Computed values

Diffusion of interstitial Co in cubic W (tungsten) [Pm-3n, No. 223] was studied in PBEsol on r2SCAN geometries (remark: the same calculation in r2SCAN missed its lab check), where its energy of the highest saddle above the substitutional guest equals 4.65 eV. Diffusion of interstitial Ru in cubic Nb (niobium) [Im-3m, No. 229] was studied in optB86b-vdW on r2SCAN geometries (remark: the same calculation in r2SCAN missed its lab check), where its energy of the highest saddle above the substitutional guest equals 3.74 eV. Within RPBE on r2SCAN geometries, diffusion of interstitial Ag in hexagonal Ti (titanium) [P63/mmc, No. 194] (remark: the same calculation in r2SCAN missed its lab check) is found to have an energy of the highest saddle above the substitutional guest of 3.14 eV. Within r²SCAN, diffusion of interstitial Cu in cubic Ta (tantalum) [Im-3m, No. 229] (remark: this method missed its lab check) is found to have an energy of the highest saddle above the substitutional guest of 2.79 eV.